{"compound": "tetragonal Si₄CSn₃", "space_group": "No. 115", "method": "r2SCAN meta-GGA", "volume [Å³/atom]": 22.2}
{"compound": "orthorhombic lead disulfide (PbS₂)", "space_group": "No. 58", "system": "(001)-oriented surface, 10.9 Å film", "method": "r2SCAN meta-GGA", "surface energy [J/m2]": 0.31}
{"compound": "orthorhombic YNiGa(010) surface", "space_group": "No. 62", "system": "8.5 Å film", "method": "optB86b-vdW", "remark": "doubtful: it includes the strain energy of another functional's geometry", "surface energy [J/m2]": 1.59}
{"compound": "monoclinic Rb₂CdZn₂O₄", "space_group": "No. 12", "method": "HSE06 hybrid DFT", "calculated band gap [eV]": 2.51}
{"compound": "monoclinic TiVN(100) surface", "space_group": "No. 14", "system": "10.0 Å film", "method": "MS-B86bl", "remark": "doubtful: it includes the strain energy of another functional's geometry", "surface energy [J/m2]": 2.86}
{"compound": "MgLa2ZrO6", "space_group": "P21/c", "system": "Hf substituting for Zr, 1 in 4", "method": "PET-OMat-S (machine-learned potential)", "substitution energy [eV]": -0.46}
{"compound": "tetragonal HfPd₉Sn₂", "space_group": "No. 123", "system": "Zn dopant on a Sn site (Zn_Sn), 1 in 4", "method": "r2SCAN meta-GGA", "substitution energy [eV]": 0.50}
{"compound": "A-type gadolinium sesquioxide(112̄0) surface", "system": "3.7 Å film", "method": "HISS", "ionization energy [eV]": 5.67}
{"compound": "monoclinic PtGaS(100) surface", "space_group": "No. 4", "system": "11.0 Å film", "method": "rev-vdW-DF2", "electron affinity [eV]": 5.16}
{"compound": "orthorhombic TiWB₂", "space_group": "No. 26", "method": "HSE06 hybrid DFT", "density of states within about 0.2 eV of the Fermi level [states/eV per atom]": 0.138}
{"compound": "orthorhombic AuCu₃In(001) surface", "space_group": "No. 74", "system": "6.4 Å film", "method": "r2SCAN meta-GGA", "mean distance to the nearest neighbour [Å]": 2.488, "distance between the film's outermost nuclei [Å]": 4.758, "shortest distance between two atoms [Å]": 2.382}
{"compound": "Cs2LaAgI6", "system": "(10-10) film, about 7 Å thick, with Cl for the outermost I", "method": "HSE06 hybrid DFT", "ionization energy [eV]": 5.73}
{"compound": "tetragonal Rb₂RuCl₅Br(100) surface", "space_group": "No. 107", "system": "7.0 Å film", "method": "DFT (PBEsol)", "density of states within about 0.2 eV of the Fermi level [states/eV per atom]": 0.706, "spin polarisation near the Fermi level [%]": -99.99, "largest spin moment on one atom [μB]": 1.296}
{"compound": "CoPTe", "space_group": "Pca21", "system": "(010) surface, 5.8 Å film", "method": "GW (G0W0 from PBE)", "calculated band gap [eV]": 0.95}
{"compound": "monoclinic Au₂Pd₃Sn₂", "space_group": "No. 12", "method": "MACE-MPA-0 (machine-learned potential)", "remark": "doubtful: it relaxed to a cell whose proportions differ from the given one's by over 8%", "volume [Å³/atom]": 18.2}
{"compound": "In2Ga2BAs5", "space_group": "I-4m2", "system": "Te substituting for B, 1 in 5", "method": "DFT (PBEsol)", "remark": "doubtful", "substitution energy [eV]": -1.82}
{"compound": "tetragonal EuPtGe₃(100) surface", "space_group": "No. 107", "system": "8.9 Å film", "method": "DFT (PBEsol)", "work function [eV]": 4.19}
{"compound": "monoclinic ditin trioxide (Sn₂O₃)", "space_group": "No. 12", "system": "two-dimensional structure, 2 layers", "method": "HISS", "mean electron effective mass [m_e]": 0.48}
{"compound": "tetragonal Mg₂Y₃Sc(101) surface", "space_group": "No. 123", "system": "7.0 Å film", "method": "r2SCAN meta-GGA", "remark": "doubtful: the cells may differ in a second way, such as a distortion that only some of them made, so their differences needn't come from the stated change", "work function [eV]": 3.20}
{"compound": "tetragonal ordered Ge₀.₂₅Si₀.₇₅", "space_group": "No. 115", "system": "Co dopant on a Si site (Co_Si) (site 3 of 4), 1 in 24", "method": "DFT (PBEsol)", "substitution energy [eV]": 1.48}
{"compound": "cubic barium hexafluorostannate (BaSnF₆)", "space_group": "No. 225", "system": "neutral vacancy on the Ba sublattice (V_Ba), 32-atom cell", "method": "AM05", "net spin moment of the cell [μB]": 2, "largest spin moment on one atom [μB]": 0.242}
{"compound": "CsRbNp2Cu2S6", "space_group": "Amm2", "method": "TM", "largest spin moment on one atom [μB]": 3.141}
{"compound": "BeZn3Se4", "space_group": "I-42m", "system": "(100) surface, 8.3 Å film", "method": "WC", "calculated smallest direct gap [eV]": 1.024}
{"compound": "MgV2P2O10", "space_group": "C2/m", "system": "Al substituting for V, 1 in 6", "method": "r²SCAN+rVV10", "net spin moment of the cell [μB]": 4, "largest spin moment on one atom [μB]": 0.787}
{"compound": "2H-niobium(IV) sulfide", "space_group": "No. 194", "system": "Se dopant on a Nb site (Se_Nb), 1 in 8", "method": "rev-vdW-DF2", "remark": "doubtful: it includes the strain energy of another functional's geometry", "substitution energy [eV]": 4.79}
{"compound": "TaNb2Se6H3", "space_group": "Cm", "method": "HSE06+D3", "shear modulus (Hill average) [GPa]": 31.55, "Young's modulus (Hill average) [GPa]": 77.44, "energy of mixing from TaSe2H and NbSe2H in the R3m structure [meV/atom]": -0.976, "Poisson's ratio (Hill average)": 0.227}
{"compound": "TiCrAlC", "space_group": "P-6m2", "system": "(11-20) surface, 5.8 Å film", "method": "HSE06 hybrid DFT", "density of states within about 0.2 eV of the Fermi level [states/eV per atom]": 0.303}
{"compound": "CuIn2Sb2", "space_group": "P21/c", "method": "r²SCAN+D4+SOC", "density of states within about 0.2 eV of the Fermi level [states/eV per atom]": 0.338}
{"compound": "monoclinic ordered HfS₁.₅Se₀.₅", "space_group": "No. 11", "system": "two-dimensional structure, 1 layer", "method": "HSE06+D3", "calculated band gap [eV]": 1.69}
{"compound": "orthorhombic calcium tetraboride (CaB₄)", "space_group": "No. 62", "method": "WC", "remark": "doubtful: it includes the strain energy of another functional's geometry", "formation energy [eV/atom]": -0.35}
{"compound": "orthorhombic Ta₈Pt", "space_group": "No. 69", "system": "Zr dopant on a Ta site (Zr_Ta) (next to 8 Ta), 1 in 32", "method": "r²SCAN+D3(BJ)", "remark": "doubtful: it includes the strain energy of another functional's geometry", "substitution energy [eV]": 0.54}
{"compound": "tetragonal Ca₂Pt₃CuGa₄", "space_group": "No. 115", "system": "La dopant on a Ca site (La_Ca), 1 in 8", "method": "GAM", "density of states within about 0.4 eV of the Fermi level [states/eV per atom]": 0.504}